r2SCAN-D4/SMD//B3LYP-D4 gives the aqueous cleavage of the Si-O bond of Si-OH at a corner of the cage Si4O6, whose other corners bear H (a cluster model of SiO2) by water (pure water, 3 explicit water molecules added, via the associative pathway) (remark: this method missed its lab check; the change with temperature is unreliable) a log10 of the Eyring rate per bond in s⁻¹ (80 °C, in pure water) of 6.0 and a log10 of the Eyring rate per bond in s⁻¹ (160 °C, in pure water) of 5.6.